Simulation summary

r2SCAN+rVV10 predicts that Hg8Bi (I4/mmm) has a magnetic moment per atom of 0.00 μB per atom.

r2SCAN, of the electrons alone, at long wavelengths gives Sc3O4Cl (Cmcm) an optical birefringence of 0.045 and an index of refraction (n) of 2.023.

r2SCAN+U with the gap of HSE06, with independent particles predicts that VY3O6 (Cmc2_1) has a k_film(365 nm) of 0.12 and a film refractive index at 365 nm of 2.09.

r2SCAN+rVV10 predicts that Sr4SeS3 (C2/m) has a ρ of 3.90 g/cm^3, a decomposition energy (negative if stable) of 5 meV atom⁻¹ and a crystal binding energy relative to isolated atoms of 4.92 eV/atom.